DFT results

Within PET-OMat-S (machine-learned potential), Ir₂TlU₂ (space group #127) is found to have a shear modulus (Hill average) of 40.81 GPa, a Young's modulus (Hill average) of 111.4 GPa, an elastic constant C11 of 197.6 GPa, an elastic constant C12 of 113.4 GPa, an elastic constant C13 of 115.6 GPa and an elastic constant C33 of 157.2 GPa.
Within PBE0-1/3, CrGaSe₃ (space group #36) is found to have a largest spin moment on one atom of 3.194 μB.